Computed values

Crystal, Symmetry, System, Method, Remark, Result
Ta3O7F, "Cmmm, orthorhombic", n-type carriers, r2SCAN+SOC, -, Seebeck coefficient at 300 K (doping 1e+18 per cm³) -536 μV/K; Seebeck coefficient at 300 K (doping 1e+19 per cm³) -340 μV/K; Seebeck coefficient at 300 K (doping 1e+20 per cm³) -161 μV/K; Seebeck coefficient at 300 K (doping 1e+21 per cm³) -38 μV/K
B20-type RhGe, -, n-type carriers, r2SCAN+SOC, "The undoped crystal's own electrons and holes change the coefficient by 10 μV/K or more up to 10²¹ per cm³ at 300 K, up to 10²¹ at 600 K and up to 10²¹ at 900 K, and the second set's often at heavier doping and lower temperature too. Those values, of which some even have their sign reversed, hang on the overlap, and on giving electrons and holes the same relaxation time. HSE06 gives these bands no gap", Seebeck coefficient at 300 K (doping 1e+18 per cm³) 19 μV/K; Seebeck coefficient at 300 K (doping 1e+19 per cm³) 19 μV/K; Seebeck coefficient at 300 K (doping 1e+20 per cm³) 16 μV/K; Seebeck coefficient at 300 K (doping 1e+21 per cm³) -13 μV/K
ScVO4, "Cmcm, orthorhombic", n-type carriers, HSE06+SOC, -, Seebeck coefficient at 300 K (doping 1e+18 per cm³) -518 μV/K; Seebeck coefficient at 300 K (doping 1e+19 per cm³) -322 μV/K; Seebeck coefficient at 300 K (doping 1e+20 per cm³) -143 μV/K; Seebeck coefficient at 300 K (doping 1e+21 per cm³) -54 μV/K
Mg3HfTi2N6, "C2/m, monoclinic", valence-band holes, HSE06+SOC, -, Seebeck coefficient at 300 K (doping 1e+18 per cm³) 478 μV/K; Seebeck coefficient at 300 K (doping 1e+19 per cm³) 288 μV/K; Seebeck coefficient at 300 K (doping 1e+20 per cm³) 132 μV/K; Seebeck coefficient at 300 K (doping 1e+21 per cm³) 62 μV/K
brucite Mg(OH)2, -, valence-band holes, HSE06+SOC, -, Seebeck coefficient at 300 K (doping 1e+18 per cm³) 746 μV/K; Seebeck coefficient at 300 K (doping 1e+19 per cm³) 548 μV/K; Seebeck coefficient at 300 K (doping 1e+20 per cm³) 352 μV/K; Seebeck coefficient at 300 K (doping 1e+21 per cm³) 165 μV/K
SrLa2S2F4, "I4/mmm, tetragonal", valence-band holes, HSE06+SOC, -, Seebeck coefficient at 300 K (doping 1e+18 per cm³) 519 μV/K; Seebeck coefficient at 300 K (doping 1e+19 per cm³) 322 μV/K; Seebeck coefficient at 300 K (doping 1e+20 per cm³) 148 μV/K; Seebeck coefficient at 300 K (doping 1e+21 per cm³) 30 μV/K
AgPtF5, "C2/c, monoclinic", valence-band holes, r2SCAN+SOC, "The undoped crystal's own electrons and holes change the coefficient by 10 μV/K or more up to 10²⁰ per cm³ at 600 K and up to 10²¹ at 900 K, and the second set's often at heavier doping and lower temperature too. Those values, of which some even have their sign reversed, hang on the gap, and on giving electrons and holes the same relaxation time. r2SCAN usually makes a gap too narrow. HSE06 gives these bands a gap of 1.82 eV; The holes are so heavy that they may hop rather than move in bands, which the calculation assumes", Seebeck coefficient at 300 K (doping 1e+18 per cm³) 734 μV/K; Seebeck coefficient at 300 K (doping 1e+19 per cm³) 538 μV/K; Seebeck coefficient at 300 K (doping 1e+20 per cm³) 340 μV/K; Seebeck coefficient at 300 K (doping 1e+21 per cm³) 146 μV/K
Ag2HgGeTe3Se, "Cm, monoclinic", n-type carriers, HSE06+SOC, -, Seebeck coefficient at 300 K (doping 1e+18 per cm³) -216 μV/K; Seebeck coefficient at 300 K (doping 1e+19 per cm³) -103 μV/K; Seebeck coefficient at 300 K (doping 1e+20 per cm³) -56 μV/K
LaCoAl4, Pmma, electrons, HSE06+SOC, -, Seebeck coefficient at 300 K (doping 1e+18 per cm³) -11 μV/K; Seebeck coefficient at 300 K (doping 1e+19 per cm³) -11 μV/K; Seebeck coefficient at 300 K (doping 1e+20 per cm³) -15 μV/K; Seebeck coefficient at 300 K (doping 1e+21 per cm³) -30 μV/K
TiTeSe4, "Imma, orthorhombic", valence-band holes, r2SCAN+SOC, "The undoped crystal's own electrons and holes change the coefficient by 10 μV/K or more up to 10¹⁸ per cm³ at 300 K, up to 10¹⁹ at 600 K and up to 10²⁰ at 900 K, and the second set's often at heavier doping and lower temperature too. Those values hang on the gap, and on giving electrons and holes the same relaxation time. r2SCAN usually makes a gap too narrow. HSE06 gives these bands a gap of 0.45 eV", Seebeck coefficient at 300 K (doping 1e+18 per cm³) 213 μV/K; Seebeck coefficient at 300 K (doping 1e+19 per cm³) 92 μV/K; Seebeck coefficient at 300 K (doping 1e+20 per cm³) 66 μV/K
MgNb4O10, P1, electrons, HSE06+SOC, -, Seebeck coefficient at 300 K (doping 1e+18 per cm³) -604 μV/K; Seebeck coefficient at 300 K (doping 1e+19 per cm³) -406 μV/K; Seebeck coefficient at 300 K (doping 1e+20 per cm³) -214 μV/K; Seebeck coefficient at 300 K (doping 1e+21 per cm³) -57 μV/K
Zn2GeS4, "I-42m, tetragonal", valence-band holes, HSE06+SOC, -, Seebeck coefficient at 300 K (doping 1e+18 per cm³) 629 μV/K; Seebeck coefficient at 300 K (doping 1e+19 per cm³) 432 μV/K; Seebeck coefficient at 300 K (doping 1e+20 per cm³) 250 μV/K; Seebeck coefficient at 300 K (doping 1e+21 per cm³) 110 μV/K
C4H14O6P2Sn, "P21/c, monoclinic", valence-band holes, r2SCAN+SOC, "The holes are so heavy that they may hop rather than move in bands, which the calculation assumes", Seebeck coefficient at 300 K (doping 1e+18 per cm³) 718 μV/K; Seebeck coefficient at 300 K (doping 1e+19 per cm³) 519 μV/K; Seebeck coefficient at 300 K (doping 1e+20 per cm³) 320 μV/K; Seebeck coefficient at 300 K (doping 1e+21 per cm³) 121 μV/K
Pt3Sb, "I4/mmm, tetragonal", valence-band holes, r2SCAN+SOC, "The undoped crystal's own electrons and holes change the coefficient by 10 μV/K or more up to 10²¹ per cm³ at 300 K, up to 10²¹ at 600 K and up to 10²¹ at 900 K, and the second set's often at heavier doping and lower temperature too. Those values, of which some even have their sign reversed, hang on the overlap, and on giving electrons and holes the same relaxation time. HSE06 gives these bands no gap", Seebeck coefficient at 300 K (doping 1e+18 per cm³) -7 μV/K; Seebeck coefficient at 300 K (doping 1e+19 per cm³) -7 μV/K; Seebeck coefficient at 300 K (doping 1e+20 per cm³) -7 μV/K; Seebeck coefficient at 300 K (doping 1e+21 per cm³) -6 μV/K
TeO2, P-1, holes, r2SCAN+SOC, -, Seebeck coefficient at 300 K (doping 1e+18 per cm³) 714 μV/K; Seebeck coefficient at 300 K (doping 1e+19 per cm³) 515 μV/K; Seebeck coefficient at 300 K (doping 1e+20 per cm³) 318 μV/K; Seebeck coefficient at 300 K (doping 1e+21 per cm³) 126 μV/K
MgNb2O4, "Pbcm, orthorhombic", n-type carriers, HSE06+SOC, -, Seebeck coefficient at 300 K (doping 1e+18 per cm³) -620 μV/K; Seebeck coefficient at 300 K (doping 1e+19 per cm³) -423 μV/K; Seebeck coefficient at 300 K (doping 1e+20 per cm³) -238 μV/K; Seebeck coefficient at 300 K (doping 1e+21 per cm³) -86 μV/K
Sn2O(CN2), "Pccn, orthorhombic", valence-band holes, HSE06+SOC, -, Seebeck coefficient at 300 K (doping 1e+18 per cm³) 433 μV/K; Seebeck coefficient at 300 K (doping 1e+19 per cm³) 240 μV/K; Seebeck coefficient at 300 K (doping 1e+20 per cm³) 86 μV/K; Seebeck coefficient at 300 K (doping 1e+21 per cm³) 24 μV/K
CaP, P-62m, electrons, r2SCAN+SOC, "The undoped crystal's own electrons and holes change the coefficient by 10 μV/K or more up to 10¹⁸ per cm³ at 600 K and up to 10¹⁹ at 900 K, and the second set's often at heavier doping and lower temperature too. Those values hang on the gap, and on giving electrons and holes the same relaxation time. r2SCAN usually makes a gap too narrow. HSE06 gives these bands a gap of 0.97 eV", Seebeck coefficient at 300 K (doping 1e+18 per cm³) -485 μV/K; Seebeck coefficient at 300 K (doping 1e+19 per cm³) -291 μV/K; Seebeck coefficient at 300 K (doping 1e+20 per cm³) -130 μV/K; Seebeck coefficient at 300 K (doping 1e+21 per cm³) -54 μV/K
AgGa5Te8, "C2, monoclinic", valence-band holes, r2SCAN+SOC, "The undoped crystal's own electrons and holes change the coefficient by 10 μV/K or more up to 10¹⁸ per cm³ at 300 K, up to 10¹⁹ at 600 K and up to 10²⁰ at 900 K, and the second set's often at heavier doping and lower temperature too. Those values, of which some even have their sign reversed, hang on the gap, and on giving electrons and holes the same relaxation time. r2SCAN usually makes a gap too narrow. HSE06 gives these bands a gap of 0.56 eV", Seebeck coefficient at 300 K (doping 1e+18 per cm³) 379 μV/K; Seebeck coefficient at 300 K (doping 1e+19 per cm³) 224 μV/K; Seebeck coefficient at 300 K (doping 1e+20 per cm³) 118 μV/K; Seebeck coefficient at 300 K (doping 1e+21 per cm³) 33 μV/K
BiTaF8, "P21/m, monoclinic", n-type carriers, HSE06+SOC, -, Seebeck coefficient at 300 K (doping 1e+18 per cm³) -650 μV/K; Seebeck coefficient at 300 K (doping 1e+19 per cm³) -452 μV/K; Seebeck coefficient at 300 K (doping 1e+20 per cm³) -258 μV/K; Seebeck coefficient at 300 K (doping 1e+21 per cm³) -88 μV/K
Ba2InAsS5, "Cmc21, orthorhombic", n-type carriers, r2SCAN+SOC, -, Seebeck coefficient at 300 K (doping 1e+18 per cm³) -573 μV/K; Seebeck coefficient at 300 K (doping 1e+19 per cm³) -376 μV/K; Seebeck coefficient at 300 K (doping 1e+20 per cm³) -186 μV/K; Seebeck coefficient at 300 K (doping 1e+21 per cm³) -33 μV/K
La2ScSbO7, "Imma, orthorhombic", n-type carriers, HSE06+SOC, -, Seebeck coefficient at 300 K (doping 1e+18 per cm³) -416 μV/K; Seebeck coefficient at 300 K (doping 1e+19 per cm³) -225 μV/K; Seebeck coefficient at 300 K (doping 1e+20 per cm³) -76 μV/K
Cs2Pt3S4, "Fmmm, orthorhombic", n-type carriers, HSE06+SOC, -, Seebeck coefficient at 300 K (doping 1e+18 per cm³) -669 μV/K; Seebeck coefficient at 300 K (doping 1e+19 per cm³) -471 μV/K; Seebeck coefficient at 300 K (doping 1e+20 per cm³) -279 μV/K; Seebeck coefficient at 300 K (doping 1e+21 per cm³) -106 μV/K
T2-MgAl2C2, P-3m1, electrons, r2SCAN+SOC, -, Seebeck coefficient at 300 K (doping 1e+18 per cm³) -524 μV/K; Seebeck coefficient at 300 K (doping 1e+19 per cm³) -328 μV/K; Seebeck coefficient at 300 K (doping 1e+20 per cm³) -149 μV/K; Seebeck coefficient at 300 K (doping 1e+21 per cm³) -42 μV/K